Crystal & System & Theory & Remark & Arrhenius activation energy of the reaction from the adsorbed state (250 °C) [eV] & Log10 of the rate constant of the reaction from the adsorbed state in s⁻¹ (250 °C) \\
\hline
amorphous HfO$_2$ surface with an OH density of 6.7 nm⁻² & reaction O-H* + Hf(OiPr)4 → O-Hf(OiPr)3* + iPrOH (Hf(OiPr)4 = tetraisopropoxohafnium) at a full inhibitor layer of (dimethylamino)trimethylsilane (bound by SiMe3(NMe2) + H* → SiC3H9* + C2H7N; 2.5 per nm²), A = 1.19 nm², P = 10 Pa & transition-state theory on HSE06-D3(BJ)//r²SCAN+rVV10 & not checked against measurements; a surface atom is drawn up, over an unknown barrier; crowded by its periodic images; from a constrained structure, not a true saddle; one patch of a glass that a learned potential made; the top may be a constrained point on the way into the layer; with estimated vibrations & 1.29 & -0.8 \\